{"formula": "tetragonal LaZnSi", "sg": "I41md, no. 109", "xc": "SevenNet-l3i5 (machine-learned potential)", "atomic volume [Å3/atom]": 22}
{"formula": "orthorhombic V3CuAg", "sg": "Cmcm, no. 63", "xc": "r2SCAN", "N(E) within ~0.4 eV of EF [states/eV per atom]": 0.775, "maximum zone-centre vibrational frequency of the computational cell [cm^-1]": 308.3, "energy of mixing ΔE_mix (reference states: V3Ag2 and V3Cu2, both in space group I4/mmm) [meV per atom]": 53.91}
{"formula": "rhombohedral V2CSn", "sg": "R-3m, no. 166", "xc": "r2SCAN", "N(E) within ~0.2 eV of EF [states/eV per atom]": 0.903, "mean Fermi speed [10⁵ m/s]": 3.302, "direction-averaged ωp [eV]": 4.895, "intraband plasma frequency ωp (E ∥ ab) [eV]": 5.306, "free-carrier plasma energy in the c direction [eV]": 3.948, "directionally averaged resistivity–mean free path product [10⁻¹⁶ Ω m²]": 8.923}
{"formula": "BaCa3SbTe2Cl", "sg": "Immm", "xc": "PET-MAD-S 1.6 (machine-learned potential)", "formation energy per atom [eV per atom]": -1.9}
{"formula": "rhombohedral SrCu4P2", "sg": "R-3m, no. 166", "xc": "SCAN", "remark": "doubtful: it includes the strain energy of another functional's geometry", "formation energy per atom [eV per atom]": -0.5}
{"formula": "tetragonal ZrTa3Si4Te4", "sg": "I4mm, no. 107", "case": "-1.2% equibiaxial strain in (001)", "xc": "rVV10", "N(E) within ~0.4 eV of EF [states/eV per atom]": 0.392, "strain energy [meV per atom]": 4.065, "average in-plane normal stress (+ tensile, − compressive) [GPa]": -2.411}
{"formula": "tetragonal TaGa2Al", "sg": "I4/mmm, no. 139", "xc": "PBEsol", "elastic constant C13 [GPa]": 68.82, "elastic constant C33 [GPa]": 272.2, "elastic constant C44 [GPa]": 90.84, "direction-averaged ωp [eV]": 2.335, "intraband plasma frequency ωp (E ∥ ab) [eV]": 2.049, "free-carrier plasma energy in the c direction [eV]": 2.822}
{"formula": "monoclinic In4NSbPAs", "sg": "Cm, no. 8", "case": "+1.5% uniaxial deformation along [010]", "xc": "HISS+SOC", "strain energy [meV per atom]": 1.691, "stress along the uniaxial loading direction (positive for tension) [GPa]": 1.536}